Q: What does DFT-r2SCAN give for Ba2As2TeO9 (P-1)?
A: The electrons per atom (filled shells, Ba 5p) is 5.9, the band centre from the valence band top (filled shells, Ba 5p) is -10.09 eV, the electrons per atom (filled shells, As 4s) is 0.5, the band centre from the valence band top (filled shells, As 4s) is -7.90 eV, the electrons per atom (filled shells, As 4p) is 1.2 and the band centre from the valence band top (filled shells, As 4p) is -4.26 eV.